Q: What does HSE06 on r2SCAN geometries give for an In atom (neighbours O at 2.08, 2.10, 2.14, 2.22, 2.37 and 2.48 Å; nearest metal Zn at 3.13 Å; 4.07 Å from the defect) at an O vacancy (charge +1; the missing O was bonded to 2 In, 1 Ga and 1 Zn; nearest metals Ga at 1.6 Å, Zn at 2.0 Å, In at 2.1 Å, In at 2.5 Å and Zn at 3.3 Å) in amorphous InGaZnO4 cooled from the melt at 3 K/ps (remark: a learned potential made the glass; this form is never the stable one in HSE06)?
A: The net s spin on the atom (in its PAW sphere) is -0.002 electrons, the net p spin on the atom (in its PAW sphere) is -0.001 electrons and the net d spin on the atom (in its PAW sphere) is 0.000 electrons.